Simulation summary

Calculations on Mg4CoPd2Ag in No. 166 with WC (remark: not the ground state) yield an electronic density of states near the Fermi level (within about 0.2 eV) of 0.504 states/eV per atom, a spin polarisation of the electronic states near the Fermi level of -16.81 % and a largest local spin magnetic moment μ_spin of 0.834 μB.

Calculations on PtCoAl in No. 12 with LDA yield an electronic density of states near the Fermi level (within about 0.2 eV) of 0.995 states/eV per atom, a spin polarisation of the electronic states near the Fermi level of -59.37 % and a largest local spin magnetic moment μ_spin of 1.231 μB.